At the r²SCAN+rVV10 level, orthorhombic RuBrCl₂ [Ama2] shows a closest Ru–Cl contact distance of 2.35 Å and a closest Ru–Br contact distance of 2.48 Å.
At the r²SCAN level, hexagonal Nb₄InGaC₂ [P-6m2] shows a closest Nb–C contact distance of 2.18 Å, a closest Nb–Ga contact distance of 2.83 Å and a closest Nb–In contact distance of 3.04 Å.
According to r²SCAN, cubic Sr₆SnO₈ [Fm-3m] has a closest Sn–O contact distance of 2.13 Å and a closest Sr–O contact distance of 2.53 Å.
At the r²SCAN level, rhombohedral Li₂SrPuO₆ [R-3] shows a closest Pu–O contact distance of 1.96 Å, a closest Li–O contact distance of 2.00 Å and a closest Sr–O contact distance of 2.51 Å.
At the r²SCAN level, Ti2S3 [P-31c] shows a closest Ti–S contact distance of 2.45 Å.
At the r²SCAN+rVV10 level, monoclinic K₂Y₂PaSe₆ [C2/m] shows a closest Pa–Se contact distance of 2.87 Å, a closest Y–Se contact distance of 2.87 Å and a closest K–Se contact distance of 3.29 Å.
At the r²SCAN level, rhombohedral Sc₆CrO₁₂ [R-3] shows a closest Cr–O contact distance of 1.84 Å and a closest Sc–O contact distance of 2.02 Å.
At the r²SCAN level, rhombohedral Ca₃Pt₈As [R3m] shows a closest Pt–As contact distance of 2.45 Å, a smallest platinum–platinum separation d_min of 2.63 Å and a closest Ca–Pt contact distance of 2.99 Å.